Crystal & Symmetry & Functional & Result \\
\hline
LaPd2PtGe & I4mm, no. 107 & r²SCAN & field gradient's asymmetry (Pd) 0.25 \\
Ba8RhAu2Sn & P2/m, no. 10 & r²SCAN & field gradient's asymmetry (Rh) 0.20; field gradient Vzz (Au) 5.62 ×10²¹ V/m²; field gradient's asymmetry (Au) 0.90; quadrupole coupling size (Au) 74.3 MHz; highest NQR line (Au) 41.9 MHz \\
CoNi2Pt6 & Fmmm, no. 69 & r²SCAN & field gradient's asymmetry (Co) 0.11 \\
TaIrZn & Cmcm & r²SCAN & field gradient's asymmetry (Ta) 0.00; field gradient Vzz (Ir) 9.89 ×10²¹ V/m²; field gradient's asymmetry (Ir) 0.69 \\
Ba2PbOsO6 & P-1 & r²SCAN & field gradient's asymmetry (Pb) 0.71 \\
BaSrAuGeSi2 & Fmmm & r²SCAN & field gradient's asymmetry (Si) 0.36 \\
VNi2Pt & I-4m2 & r²SCAN & field gradient's asymmetry (V) 0.71; field gradient Vzz (Pt) -1.87 ×10²¹ V/m²; field gradient's asymmetry (Pt) 0.01 \\
ZrAuInGa & Pmmm & r²SCAN & field gradient's asymmetry (Zr) 0.12; field gradient Vzz (Au) 17.0 ×10²¹ V/m²; field gradient's asymmetry (Au) 0.03 \\
HfAu2Zn8 & Immm, no. 71 & r²SCAN & field gradient's asymmetry (Hf) 0.44; field gradient Vzz (Au) -13.1 ×10²¹ V/m²; field gradient's asymmetry (Au) 0.08 \\
V2CoIr5 & Pbam, no. 55 & r²SCAN & field gradient's asymmetry (Co) 0.18 \\
LiHgInF6 & P42nm, no. 102 & r²SCAN & field gradient's asymmetry (Li) 0.29; field gradient Vzz (Hg) 12.4 ×10²¹ V/m²; field gradient's asymmetry (Hg) 0.25 \\
NiAu2GaO6 & C2/c, no. 15 & r²SCAN+U & field gradient's asymmetry (Ni) 0.24; field gradient Vzz (Au) 11.5 ×10²¹ V/m²; field gradient's asymmetry (Au) 0.72 \\
RbCuUS3 & Cmcm, no. 63 & r²SCAN & field gradient's asymmetry (Rb) 0.98; field gradient Vzz (Cu) -0.67 ×10²¹ V/m²; field gradient's asymmetry (Cu) 0.51 \\
Pt3Sn2Bi & Cmcm, no. 63 & r²SCAN & field gradient's asymmetry (Bi) 0.11 \\
CrCoPt2 & I4/mmm, no. 139 & r²SCAN & field gradient's asymmetry (Co) 0.87 \\
Sc4Pd2CuAu & R-3m, no. 166 & r²SCAN & field gradient's asymmetry (Pd) 0.00; quadrupole coupling size (Pd) 0.682 MHz; highest NQR line (Pd) 0.205 MHz \\